Compound, Symmetry, Case, Functional, E_vac − E_CBM [eV]
K₂Zn₃(SeO₃)₄(100) surface, C2/c, "outermost layer K, subsurface Se, from the bulk band edges", r2SCAN, 0.8
GaSbS₃(111) surface, Pnma, "outermost layer S, subsurface Sb, S and S, from the bulk band edges", r2SCAN+rVV10, 4.8